Computed values

compound  case  method  remark  oxygen-17 quadrupolar coupling C_Q [MHz]
amorphous InGaZnO4  O atom (bonded to 1 Ga and 2 Zn; 2.77 Å from the defect) at an O vacancy holding one H (charge -1; as H on metal; the missing O was bonded to 1 In, 1 Ga and 2 Zn; nearest metals Zn at 1.9 Å, Zn at 2.1 Å, In at 2.7 Å, Ga at 2.7 Å and Zn at 3.1 Å)  HSE06 on r2SCAN geometries  such values missed their lab check; a learned potential made the glass; metals trap two of the electrons, and in HSE06 such forms are almost never as stable as charge +1  4.70